Computed values

- [SeO₂(OH)]- in aqueous media, trigonal-pyramidal geometry, singlet state: ωB97M-V/SMD//B3LYP-D4 with no outer waters Se IAO atomic charge 1.70 e, average IAO charge per oxo ligand -1.1 e, sum of IAO atomic charges over the OH ligand -0.49 e, q_IAO(most positive H) 0.399 e